r2SCAN+rVV10 run on 5-atom Bi cluster on the bare MgO(100) surface, lowest-energy 2D structure, lying flat (remark: the flat form isn't level) finished: minimum Bi-Bi interatomic distance in the cluster = 2.85 angstrom, closest contact with a surface O atom = 2.63 angstrom, Q_Bader of the cluster = -0.16 e, net Hirshfeld spin moment of the cluster = 0.7 Bohr magnetons, cluster–support adhesion energy, E_adh (gas-phase cluster fixed in the adsorbed geometry as reference, positive for binding) = 1.49 eV